Simulation summary

Pb2SeTe in P4/mmm by DFT-r2SCAN => volume 32.3 Å^3/atom
K2La2SiC3O12 in Pm by DFT-PBEsol => volume 13.9 Å^3/atom
RuIr in R3̄m, No. 166 by DFT-PBEsol => volume 13.7 Å^3/atom
HfSiC2 in R3m by PET-MAD-S 1.6 (machine-learned potential) => volume 13.1 Å^3/atom
Mn₃Ir in P6₃/mmc, No. 194 by DFT-PBE => volume 11.7 Å^3/atom
SnSiO4 in Cmmm by rigid-ion Morse (force field) => volume 10.1 Å^3/atom
TaNbP₂ in Cm, No. 8 by DFT-PBEsol => volume 15.5 Å^3/atom
Ba₂SrTiMoO₈ in R3m, No. 160 by DFT-PBE => volume 17.3 Å^3/atom